Simulation summary

Crystal, Symmetry, System, Method, Result
rhombohedral Bi(11-20) surface, -, 13.7 Å film, GGA-PBE, DOS near E_F (about ±0.2 eV) 0.308 states/eV per atom
PdZnAl, -, "thin (110)-oriented layer, about 8 Å thick, with Ag for the outermost Zn", optB86b-vdW, DOS near E_F (about ±0.2 eV) 0.422 states/eV per atom
rhombohedral Zr3Ta2C5(100) surface, R-3m, 11.2 Å film, GGA-PBE, DOS near E_F (about ±0.2 eV) 0.471 states/eV per atom
orthorhombic CoPtSi2(010) surface, Pmc2_1, 11.8 Å film, LDA, DOS near E_F (about ±0.2 eV) 0.322 states/eV per atom
beta-LiPb(110) surface, -, 14.9 Å film, PBE+D3, DOS near E_F (about ±0.2 eV) 0.424 states/eV per atom
rock-salt TiC(001) surface, -, 12.9 Å film, r²SCAN+rVV10, DOS near E_F (about ±0.2 eV) 0.120 states/eV per atom
LaRu2P2, I4/mmm, "(101) surface, 3.8 Å film", LDA, DOS near E_F (about ±0.2 eV) 1.203 states/eV per atom
Ni3Fe, -, "thin (111)-oriented layer, about 8 Å thick", GGA-PBEsol, DOS near E_F (about ±0.2 eV) 0.832 states/eV per atom; maximum atom-resolved spin moment 2.888 Bohr magnetons